Simulation summary

crystal	system	method	remark	thermodynamic energy threshold E_thr at 0 K [eV]
reaction RuCl4(g) + e⁻ → RuCl3(g) + Cl⁻(g)	-	ωB97M-V//ωB97X-D3(BJ)	not checked against measurements; a ground state's spin is unsure	-1.19
gas-phase dissociative electron attachment e⁻ + Rh(CO)(CNMe) → Rh(CO)⁻ + CNMe	CNMe: methyl isocyanide	CCSD(T)//ωB97X-D3(BJ)	not checked against measurements	0.39
H⁻ formation from gaseous NbH2 by electron-induced ion-pair dissociation, leaving NbH⁺	-	CCSD(T)//ωB97X-D3(BJ)	not checked against measurements	9.05
the gas-phase dissociative ionization e⁻ + TaF5(CO) → TaF5 + CO⁺ + 2 e⁻	-	B2GP-PLYP-D3(BJ)//ωB97X-D3(BJ)	not checked against measurements	14.47
gas-phase dissociative electron attachment e⁻ + GeH2(NMe2)2 → GeH(NMe2)2⁻ + H	-	PBE0-D3(BJ)//ωB97X-D3(BJ)	not checked against measurements	1.71
e + GaCl3(AsH3) → Cl + GaCl2(AsH3)+ + 2e (dissociative ionization, gas phase)	-	CCSD(T)//ωB97X-D3(BJ)	not checked against measurements	11.06
the gas-phase ion-pair formation e⁻ + MgEt2 → MgEt⁺ + C2H5⁻ + e⁻	-	CCSD(T)//ωB97X-D3(BJ)	not checked against measurements	9.02
gas-phase dissociative electron attachment e⁻ + Ge(allyl)Me3 → GeMe3 + allyl⁻	-	r2SCAN-D4//ωB97X-D3(BJ)	not checked against measurements	2.13
electron-capture-induced dissociation of vapor-phase Ni(OAc) into OAc and Ni⁻	-	B2GP-PLYP-D3(BJ)//ωB97X-D3(BJ)	not checked against measurements	2.97
gas-phase electron-impact dissociative ionization SnH3F + e⁻ → H⁺ + SnH2F + 2e⁻	-	CCSD(T)//ωB97X-D3(BJ)	not checked against measurements	16.81
H⁻ formation from gaseous SiH2(PH3) by electron-induced ion-pair dissociation, leaving SiH(PH3)⁺	-	ωB97M-V//ωB97X-D3(BJ)	not checked against measurements	9.23
gas-phase negative ion formation via e⁻ + MnO3 → MnO2⁻ + O	-	B2GP-PLYP-D3(BJ)//ωB97X-D3(BJ)	not checked against measurements; the double hybrid and the other functionals disagree	3.96
gas-phase electron-impact dissociative ionization PCl2(NCO) + e⁻ → Cl⁺ + PCl(NCO) + 2e⁻	-	B2GP-PLYP-D3(BJ)//ωB97X-D3(BJ)	not checked against measurements	16.09
gas-phase electron-impact dissociative ionization TeBr(NH2) + e⁻ → Br⁺ + Te(NH2) + 2e⁻	-	CCSD(T)//ωB97X-D3(BJ)	not checked against measurements	13.93
the gas-phase dissociative electron attachment e⁻ + MoO2Cl(OH) → MoO2Cl⁻ + OH	-	r2SCAN-D4//ωB97X-D3(BJ)	not checked against measurements; a ground state's spin is unsure	2.34
reaction W(CO)5(g) + e⁻ → W(CO)4⁺(g) + CO(g) + 2e⁻	-	ωB97M-V//ωB97X-D3(BJ)	not checked against measurements; far from the other functionals	9.66
gas-phase electron-impact dissociative ionization WH5 + e⁻ → H⁺ + WH4 + 2e⁻	-	PBE0-D3(BJ)//ωB97X-D3(BJ)	not checked against measurements	15.91
gas-phase dissociative ionization e⁻ + Mo(EtCp)2H2 → Mo(EtCp)2H + H⁺ + 2 e⁻	-	ωB97M-V//ωB97X-D3(BJ)	not checked against measurements	16.21
e + CoF(CO) → F + Co(CO)+ + 2e (dissociative ionization, gas phase)	-	CCSD(T)//ωB97X-D3(BJ)	not checked against measurements	12.51
gas-phase dissociative ionization e⁻ + HfCp2Br → HfCpBr + Cp⁺ + 2 e⁻	-	r2SCAN-D4//ωB97X-D3(BJ)	not checked against measurements; a ground state's spin is unsure	12.71
the gas-phase dissociative electron attachment e⁻ + BMe2Et → BMe2 + C2H5⁻	-	B2GP-PLYP-D3(BJ)//ωB97X-D3(BJ)	not checked against measurements	4.50
gas-phase negative ion formation via e⁻ + CF3Cl → CF3⁻ + Cl	-	CCSD(T)//ωB97X-D3(BJ)	not checked against measurements	1.91
reaction OsOCl2(g) + e⁻ → OsCl2(g) + O⁻(g)	-	r2SCAN-D4//ωB97X-D3(BJ)	not checked against measurements	4.74
gas-phase dissociative electron attachment e⁻ + TeCl(OMe) → TeCl⁻ + OCH3	-	B2GP-PLYP-D3(BJ)//ωB97X-D3(BJ)	not checked against measurements	-0.04
e + Ta(O)H → H + TaO+ + 2e (dissociative ionization, gas phase)	-	PBE0-D3(BJ)//ωB97X-D3(BJ)	not checked against measurements; a ground state's spin is unsure	10.46
the gas-phase ion-pair formation e⁻ + CMe2 → CMe⁺ + CH3⁻ + e⁻	-	ωB97M-V//ωB97X-D3(BJ)	not checked against measurements; a ground state's spin is unsure	11.86
gas-phase dissociative ionization e⁻ + Mg(NH2)(OtBu) → Mg(NH2) + OtBu⁺ (rearranged) + 2 e⁻	-	r2SCAN-D4//ωB97X-D3(BJ)	not checked against measurements	9.86
gas-phase dissociative ionization e⁻ + Hf(OMe)4(NHMe2) → Hf(OMe)4⁺ + HNMe2 + 2 e⁻	-	r2SCAN-D4//ωB97X-D3(BJ)	not checked against measurements	9.51
the gas-phase ion-pair formation e⁻ + SnH3(SH) → SnH2(SH)⁺ + H⁻ + e⁻	-	B2GP-PLYP-D3(BJ)//ωB97X-D3(BJ)	not checked against measurements	9.75
the gas-phase dissociative electron attachment e⁻ + SiFCl3 → SiCl3⁻ + F	-	r2SCAN-D4//ωB97X-D3(BJ)	not checked against measurements	3.74
gas-phase negative ion formation via e⁻ + GaClI2 → GaClI⁻ + I	-	PBE0-D3(BJ)//ωB97X-D3(BJ)	not checked against measurements	-0.21
the gas-phase dissociative ionization e⁻ + tBuOH → tBu + OH⁺ + 2 e⁻	parent molecule: tert-butanol	r2SCAN-D4//ωB97X-D3(BJ)	-	16.71